First-principles data

Compound, Symmetry, Case, Theory, Remark, Result
AcBiO2Te, I4mm, -, r2SCAN+rVV10, -, donor level depth E_C − E_D (hydrogenic model) 0.3 meV; effective Bohr radius of a hydrogenic donor 217.9 Å; effective static dielectric constant seen by a point charge 141.1
CaHgTe₂, "C2/m, No. 12", -, DD-r2SCANH with spin-orbit coupling, -, theoretical energy band gap 1.83 eV
ThCu₂As₂, "Pnma, No. 62", slab: large, RPBE, +0.47 eV on another face, RPBE adsorption energy difference ΔE_H − ΔE_CO 0.74 eV
MgSnO2(OH)2, Pm, -, r2SCAN+rVV10, -, average volume per atom 9.9 Å³ per atom